Simulation summary

We ran DFT-PBEsol on the (112̄0) facet of SrGa₅ [P6/mmm] (film 4.6 angstroms in thickness) and found that its work function is 3.84 eV.
We ran rev-vdW-DF2 on the (101̄0) facet of VCu₂ [P6/mmm] (film 10.7 angstroms in thickness) and found that its work function is 5.38 eV.
We ran MS-PBEl on the (112̄0) facet of Au₂Sb [P6₃/mmc] (film 8.3 angstroms in thickness) and found that its work function is 4.63 eV.
We ran vdW-DF-cx on a sheet of HfZrTaS₆ [P312] (number of layers: 2) and found that its work function is 5.39 eV.
We ran DFT (r2SCAN) on a neutral S vacancy (site 1 of 8) in a sheet of PtSnNb2S8 (36-atom cell) (remark: doubtful) and found that its work function is 5.28 eV.
We ran r2SCAN-L on the (110) facet of half-Heusler ZrNiGe (film 6.2 angstroms in thickness) and found that its work function is 3.95 eV.
When the (110) facet of ScAu [Pm3̄m] (film 4.7 angstroms in thickness) is calculated with hybrid DFT (HSE06), the work function is 3.81 eV.
We ran HISS+SOC on the (110) surface of ScHfIrPd [F-43m] (4.6 Å film) and found that its work function is 3.66 eV.
We ran DFT (r2SCAN) on the (010) facet of CoPdNi₃ [Cm] (film 7.6 angstroms in thickness) and found that its work function is 4.30 eV.
When the (100) facet of CaMgPt₂Al [I4̄m2] (film 8.2 angstroms in thickness) is calculated with r2SCAN+D3(BJ), the work function is 3.70 eV.
When the (110) surface of VRh [P4/mmm] (21.0 Å film) is calculated with vdW-DF, the work function is 4.29 eV.
When the (001) facet of Ti₃W [Cmcm] (film 8.8 angstroms in thickness) is calculated with r2SCAN+SOC, the work function is 4.32 eV.